Simulation summary

At the DFT-LDA level, a nanosheet of 2H-WSSe (N = 3 layers) (remark: doubtful) shows a VBM depth below vacuum of 4.04 eV.

According to DFT (r2SCAN), the (11-20) surface of SnGe4C (P3m1) (7.7 Å film) (remark: doubtful: it includes the strain energy of another functional's geometry) has a γ<sub>surf</sub> of 0.49 J/m2.

According to DFT (PBEsol), V<sub>Te</sub><sup>0</sup> (site 2 of 5) in a sheet of BiSb<sub>3</sub>SeTe<sub>5</sub> (calculated in a cell of 20 atoms) (remark: doubtful) has a VBM depth below vacuum of 4.71 eV.

According to GLLB-SC, W<sub>2</sub>S<sub>3</sub>Se (P2/m, #10) (remark: doubtful) has an electron band mass of 0.58 m_0.